First-principles data

Task: estimate the DFT (LDA) result for intermetallic RhCo5 in P-62m, no. 189 (remark: doubtful: it includes the strain energy of another functional's geometry).
Answer: formation energy 0.06 eV per atom